rhombohedral barium metatitanate, ruthenium at the titanium position (Ru_Ti), site fraction 1/9 / DFT-r2SCAN / a: 5.667 Å / cell parameter along the c axis: 6.967 Å / ⟨d_NN⟩ (dopant site, 6-fold coordination): 2.018 Å / lattice volume change on a per-atom basis: -0.830 %
AuSnBi intermetallic in P3m1, #156, (112̄0)-oriented surface, 6.3 Å thin film / DFT-r2SCAN / density of states within about 0.2 eV of the Fermi energy: 0.461 states/eV per atom